Computed values

formula & symmetry & method & result & expt. \\
\hline
GaS & P-3m1 & rev-vdW-DF2 & bulk modulus B$_0$ 33 GPa & GaS (P63/mmc): bulk modulus = 37 GPa \\
MnLiCs$_2$H$_6$ & P-3m1 & CAM-B3LYP & net magnetization 0.20 μB/atom & - \\